Computed values

Within r²SCANh, monoclinic CaV₂O₆ (No. 12) is found to have a magnetic moment per atom of 0.00 Bohr magnetons per atom.
orthorhombic HoFeO₃ was studied in r²SCAN+U (remark: 4f moments left out), where its magnetic moment per atom equals 0.00 Bohr magnetons per atom. Experiment gives HoFeO3 (Pnma) a saturation moment per atom of 0.0082 μB (orthoferrite, in a saturating field, weak ferromagnetic moment of canted antiferromagnet).
Within r²SCAN+rVV10, the (010) surface of Sc2PdS (Cmcm) is found to have an electron work function of 3.07 eV.
Within r²SCAN+rVV10, ABW-type RbAlSiO₄ is found to have a calculated band-gap energy of 5.17 eV.
LiGe3SbTe5 (R3m) was studied in r²SCAN's bands fitted to HSE06's (with spin-orbit coupling), where its electronic band gap used (HSE06 hybrid functional, spin-orbit effects included) equals 0.42 eV.
Within r²SCAN+rVV10, triclinic NbSe₂Cl₂ (No. 2) is found to have an aa component of the lattice thermal conductivity tensor at 300 K (BTE with r2SCAN force constants) of 4.99 W/m·K, a b-axis κl at T = 300 K obtained by solving the BTE with the r²SCAN functional of 7.20 W/m·K, a phonon thermal conductivity along the c axis at 300 K from r2SCAN Boltzmann transport calculations of 1.95 W/m·K, a phonon mean free path at 50% cumulative lattice thermal conductivity at 300 K (BTE, r2SCAN) of 55.9 nm, a mean κ_lat at 300 K with no phonon–isotope scattering (r2SCAN phonon BTE) of 4.68 W/m·K and a four-phonon scattering fraction for heat-carrying modes at 300 K from the Boltzmann transport equation with r2SCAN of 5.3 %.
Within r²SCAN+U+rVV10, Cs2KMoBr6 (Fm-3m) is found to have a maximum atomic magnetic moment μ_max of 2.30 Bohr magnetons, a magnetisation μ0M of 0.00 T and a FM stabilisation energy against the most favourable competing order of -2 meV per magnetic atom.
Within r2SCAN, HgIn2S4 (Fd-3m) is found to have a formation energy per atom of -0.65 eV per atom.
Within r2SCAN, rhombohedral Ca₃CoIrO₆ (No. 167) is found to have a maximum atomic magnetic moment μ_max of 2.63 Bohr magnetons and a magnetisation μ0M of 0.00 T.
Within HSE06, orthorhombic Cu₃InO₆ (No. 65) is found to have a phonon mean free path at 50% cumulative lattice thermal conductivity at 300 K (BTE, HSE06) of 105.3 nm, a proportion of heat-carrying phonon scattering due to 4-phonon interactions at 300 K (Peierls-Boltzmann equation, HSE06 hybrid functional) of 12.3 % and a ΔκL/κL from natural to isotopically pure composition (HSE06, 300 K) of 0.65 %.
CaGeTe2 (P4/mmm) was studied in r²SCAN+rVV10, where its mean atomic volume equals 29.4 Å³/atom.
hexagonal Cu₃Nb₇O₁₉ (No. 176) was studied in r²SCAN+rVV10, where its formation energy per atom equals -2.53 eV per atom.